Calculations on Be2LiNaAs2 [P-3m1] with r2SCAN+rVV10 yield a density of 3.25 g/cm³, an energy above competing phases of 15 meV/atom and a cohesive energy of 3.31 eV/atom.
Calculations on In8PtLu2 [P4/mmm] (NM calculation) with DFT-r2SCAN yield a bulk modulus of 72 GPa.
Calculations on Zn2MgP2 [P63mc] with DFT-r2SCAN yield a magnetic moment of 0.00 μB/atom.
With DFT-r2SCAN, we obtain for FeMn2Sb2 [P3m1] a density of 7.38 g/cm³, an energy above competing phases of 148 meV/atom, a cohesive energy of 3.28 eV/atom and a states at Fermi level of 0.54 per eV per atom.
With rev-vdW-DF2, we obtain for ThSeBr2 [C2/m] a volume of 29.4 Å³/atom.
With DFT-r2SCAN, we obtain for NbBC [Cmcm] a volume of 9.5 Å³/atom.
With r2SCAN+rVV10, we obtain for WKOF2 [I212121] a largest atomic moment of 1.04 μB, a magnetisation of 0.00 T and a lead of parallel spins over the best other order of -408.9 meV per magnetic atom.
With DFT-r2SCAN, we obtain for HgTh2P2 [P4/nmm] a magnetic moment of 0.00 μB/atom.
With r2SCAN+U, we obtain for LiFeF3 [Fddd] a calculated band gap of 3.44 eV.
With r2SCAN+rVV10, we obtain for AuK2Sb [Cmcm] a volume of 32.9 Å³/atom.
Calculations on PbI2 (lead(II) iodide) [P4/mmm] with DFT-PBE yield a calculated least direct gap of 0.90 eV. Measurements on PbI2 (P-3m1) find a band gap of 2.3 eV.
Calculations on BiCaO2I [I4mm] with r2SCAN+rVV10 yield a volume of 21.0 Å³/atom.
With r2SCAN+U+rVV10, we obtain for Fe3(HPO4)2(OH)5·2H2O [Cm] a volume of 8.6 Å³/atom.
With r2SCAN+rVV10, we obtain for Mo2NbCsS3 [P21/m] a volume of 23.8 Å³/atom.
With r2SCAN+rVV10, we obtain for Sr2C6(CO3)F2 [Amm2] a density of 3.20 g/cm³, an energy above competing phases of 108 meV/atom and a cohesive energy of 6.58 eV/atom.
With DFT-HSE06, we obtain for NaCl3 [Pa-3] a calculated band gap of 4.08 eV.
With r2SCAN+U, we obtain for LiMn2O6P [P-1] a largest atomic moment of 3.25 μB, a magnetisation of 0.00 T and a lead of parallel spins over the best other order of -37 meV per magnetic atom.
Calculations on MnScP [Pnma] with DFT-r2SCAN yield a magnetic moment of 0.99 μB/atom.
Calculations on AuK5Sb2 [R-3m] with DFT-r2SCAN yield a volume of 36.7 Å³/atom.
With DD-RSH-CAM, we obtain for CaAl2S4 (calcium thioaluminate) [I-4] a calculated excess of the least direct gap over the band gap by DD-RSH-CAM of 0.00 eV.
Calculations on Li2ZrTeO6 [R3] with DFT-r2SCAN yield a formation energy of -2.30 eV/atom.
With DFT-r2SCAN, we obtain for YNbPd2Sn2 [I-42d] a magnetic moment of 0.00 μB/atom.
With DFT-r2SCAN, we obtain for MoLiO2 [C2/c] a largest atomic moment of 0.93 μB, a magnetisation of 0.00 T and a lead of parallel spins over the best other order of -629 meV per magnetic atom.
Calculations on Lu2LiNaO4 [Pmma] with DFT-HSE06 yield a calculated band gap of 5.82 eV.